The reaction GaMe3 → GaMe2* + Me* (dissociative adsorption) on bare alpha-quartz SiO2 (0001) with bridging-oxygen (siloxane) termination (simulation box cross-sectional area: 1.44 nm2) was studied in RPBE//r2SCAN+rVV10 (remark: r2SCAN+rVV10 missed its lab check on barriers; may be largely strain), where its Ea (from the adsorbed state) equals 3.54 eV, its ΔETS (vs. separated reactants) equals 3.82 eV and its effective barrier (largest climb from any state to a later one along the reaction path) equals 3.82 eV. The reaction OH* + AcOH → OAc* + H2O (surface group's replacement) on hydroxylated rutile SnO2(110) (4.7 terminal OH nm⁻², 4.7 bridging OH nm⁻²) (slab model with a 1.29 nm² lateral cell) was studied in HSE06-D3(BJ)//r2SCAN+rVV10 (remark: not checked against measurements; sensitive to the slab's thickness), where its activation barrier from the adsorbed state equals 1.07 eV, its energy of the transition state above the separated reactants equals 0.31 eV and its reverse barrier from the adsorbed products equals 0.80 eV. The etch step (*N)2(*NH)Si(OH) + HF(g) + H2O(g) → (*N)2SiF(OH)···*NH2 + H2O(g) (HF adding across the Si-N back bond (to *NH), with H2O as the proton's relay) on β-Si3N4(0001) (NH2: 6.0 nm⁻², NH: 6.0 nm⁻²) (simulation box with 1.50 nm² in-plane area) was studied in HSE06-D3(BJ)//r2SCAN+rVV10 (remark: r2SCAN+rVV10 missed its lab check on barriers; a proton is already shared or passed in the adsorbed state), where its energy barrier from the adsorbed reactants to the transition state equals 1.36 eV. The reaction H2O(g) → OH* + H* (dissociative adsorption; OH goes to the In atom and H to the As atom) at two bonded surface atoms (bare In and bare As) on clean InAs (110) facet (slab model with a 1.57 nm² lateral cell) was studied in ωB97M-V//r2SCAN+rVV10 (remark: r2SCAN+rVV10 missed its lab check on barriers), where its activation barrier from the adsorbed state equals 1.75 eV, its energy of the transition state above the separated reactants equals 0.91 eV and its barrier for the reverse reaction equals 0.67 eV. Within rev-vdW-DF2//r2SCAN+rVV10, the reaction SiCl3* + H* → SiCl2* + HCl(g) (elimination from an adsorbed fragment; the group's Cl leaves with the other site's H, and its Si atom bonds to that site) at the two atoms of one dimer (Ge-SiCl3 and Ge-H) on Ge(001)-(2×1) with all other surface sites capped by H (slab model with a 2.56 nm² lateral cell) (remark: not checked against measurements) is found to have a reaction barrier of 2.40 eV and a reverse barrier from the adsorbed products of 0.70 eV. Within rev-vdW-DF2//r2SCAN+rVV10, the reaction H* + H* → H2(g) (recombinative desorption) at two bonded surface atoms (Ga-H and Sb-H) on otherwise unpassivated GaSb(110) surface (slab model with a 1.58 nm² lateral cell) (remark: r2SCAN+rVV10 missed its lab check on barriers) is found to have a reaction barrier of 1.04 eV and a reverse barrier from the adsorbed products of 1.27 eV. The reaction Si-Si + H2S → Si-SH + H-Si of one molecule with one Si-Si bond in a-Si:H with 10 at.% H (H12Si108 model) (for the bond with the lowest-energy transition state found) was studied in r2SCAN+rVV10 (remark: barely checked against measurements; a learned potential made the glass; probably about 0.2 eV too low, to judge by coupled cluster on molecules), where its reaction barrier measured from the molecule's most stable state beside the bond equals 0.76 eV. The reaction O-H* + Zr(NEt2)4 → O-Zr(NEt2)3* + HNEt2 (first ligand exchange) on hydroxylated monoclinic ZrO2(-111), with 4.5 bridging OH per nm² (1.33 nm² cell) was studied in r2SCAN+rVV10 (remark: this method missed its lab check on barriers; a barrierless path may exist), where its Ea (from the adsorbed state) equals 0.19 eV, its ΔETS (vs. separated reactants) equals -1.88 eV and its reverse barrier from the adsorbed products equals 0.92 eV. Within RPBE//r2SCAN+rVV10, the etch step CH3F(g) → CH3 (on 1 P) + F (on 1 In) (CH3F breaking its C-F bond) on pristine InP(110) surface (periodic surface cell, 1.47 nm² in area) (remark: not checked against measurements) is found to have an intrinsic activation energy (relative to the adsorbed reactant) of 0.84 eV, a ΔETS (relative to the separated reactants) of 0.84 eV and a reverse activation barrier, Ea,rev of 1.90 eV. The etch step H2O2(g) → H2O (near the surface, with no covalent bond to it) + O (on the site's own Si and its neighbour Si), with the surface's Si-Si (the named bond) parted (the first reaction of H2O2 near the Si-Si chain bond of (*Si)(*SiH)2Si(OH)) on slab of Si(110) whose top-layer atoms are each capped with one H (simulation box with 1.25 nm² in-plane area) was studied in RPBE//r2SCAN+rVV10 (remark: r2SCAN+rVV10 missed its lab check on barriers; a structure isn't fully relaxed; another bond may react more easily), where its energy barrier from the adsorbed reactants to the transition state equals 0.84 eV, its ΔETS vs. isolated reactants equals 0.80 eV and its reverse activation barrier equals 5.01 eV. Within r2SCAN on r2SCAN+rVV10 geometries, the reaction In-O + NH3 → In-NH2 + H-O of one molecule with one In-O bond in InGaZnO4 glass (one site picked for a low TS, d(In–O) = 2.09 Å, CN(attacked In) = 5 O, CN(leaving O) = 1 Zn + 2 In, angles to the bond at O = 93°, 132°) (remark: barely checked against measurements; a learned potential made the glass; other bonds change too; probably about 0.2 eV too low, to judge by coupled cluster on molecules; the search is unsure in glasses with a metal; a higher saddle may lie on the way) is found to have a reaction barrier measured from the molecule's most stable state beside the bond of 0.75 eV. Within HSE06-D3(BJ)//r2SCAN+rVV10, the reaction C2H2(g) → C2H2* (addition to dangling bonds; one C atom bonds to the bare site) at a bare Si atom on 3C-SiC(001)-2×1 with the rest of the surface covered by H (neighbouring Si capped by H, 1.52 nm² simulation cell) (remark: r2SCAN+rVV10 missed its lab check on barriers) is found to have an activation barrier from the adsorbed state of 0.11 eV, an energy of the transition state above the separated reactants of -0.11 eV, a barrier for the reverse reaction of 1.13 eV and an overall reaction barrier, maximum energy rise from any state to a subsequent state of 0.11 eV.